First-principles data

crystal, symmetry, system, functional, remark, result, expt.
(010)-oriented ordered Hf0.5Zr0.5S2 surface, "P21/c, no. 14", 6.3 Å film, HSE06@PBE, -, calculated band gap 3.28 eV, -
(010)-oriented ordered Ga0.75Al0.25As surface, "Cm, no. 8", 8.2 Å film, AM05, doubtful: it includes the strain energy of another functional's geometry, surface formation energy 0.66 J/m², -
Ir2SbAsS2, P21, "Te substituting for Sb, 1 in 4", DFT (PBEsol), -, ΔE_sub 0.98 eV, -
Pd2NiSb4, "Cm, no. 8", -, DFT (PBEsol), -, calculated band gap 0.00 eV, -
ZnCuRh4O8, F-43m, -, MACE-MPA-0 (machine-learned potential), -, S-wave velocity of the polycrystalline material 2.432 km/s; Debye temperature from elastic constants 362.2 K, -
(110)-oriented ordered chalcopyrite zinc tin diphosphide surface, -, 4.0 Å film, HSE06@PBE, -, calculated band gap 1.84 eV, "bulk ZnSnP2 (chalcopyrite, I-42d): band gap = 1.45 eV"
MoSeTe, "Pmn21, no. 31", "sheet, 1 layer", r²SCAN+rVV10, -, calculated band gap 0.00 eV, -
(100)-oriented platinum digermanide surface, "Pnnm, no. 58", 14.4 Å film, DFT (PBE), -, workfunction 4.76 eV, -
beta-Ge3N4, P63/m, "neutral N vacancy (site 1 of 2), 42-atom cell", DFT (PBE), -, average outward displacement of the defect's nearest neighbors -0.093 angstrom; maximum host-atom displacement 0.093 angstrom, -
(110)-oriented half-Heusler SnAuY surface, -, 4.7 Å film, DFT (r2SCAN), -, mean nearest-neighbor separation 2.793 angstrom; film thickness t from the outermost nuclear positions 2.511 angstrom; minimum nearest-neighbour distance 2.739 angstrom, -
(100)-oriented VHfO4 surface, "Cmmm, no. 65", 9.8 Å film, DFT (LDA), doubtful: it includes the strain energy of another functional's geometry, surface formation energy 1.26 J/m², -
BiMnO3, R3c, -, DFT (r2SCAN), doubtful: it includes the strain energy of another functional's geometry, formation energy per atom -1.73 eV per atom, -